Simulation summary

## intermetallic ScTi4In5 (P4/mmm)
MACE-MPA-0 (machine-learned potential) results
E_f: -0.2 eV atom⁻¹

## magnesium gold phosphide MgAuP (P3m1), (11-20) surface, d_slab = 4.1 Å
DFT-PBEsol results
E_vac − E_VBM: 5.2 eV

## intermetallic TiVAl2 (P4/mmm)
DFT-r2SCAN results
a-axis lattice constant: 2.735 Å
lattice parameter c: 8.035 Å
theoretical density: 4.222 g/cc
mean distance to the closest neighbouring atom: 2.732 Å
minimum nearest-neighbour distance: 2.731 Å

## V4CP2N (P-3m1), oxygen substitutional on nitrogen (O_N), on 1 of 4 sublattice sites
DFT-r2SCAN results
density of states within about 0.4 eV of the Fermi energy: 0.593 states/eV per atom